| crystal | case | method | remark | result |
|---|---|---|---|---|
| surface reaction Al(CH$_3$)(ads) + H(ads) → Al(ads) + CH$_4$(ads) on Rh(211) | - | optB88-vdW//rev-vdW-DF2 | the same calculation in rev-vdW-DF2 missed its lab check | E$_{TS}$ − E$_{IS}$, with the reactants adsorbed separately as the initial state 1.21 eV |
| cubic yttrium oxide | interstitial N | hybrid DFT (HSE06) | a lower state may be missing; a further charge may be stable; this method missed its lab check | highest stable defect charge state 3 e |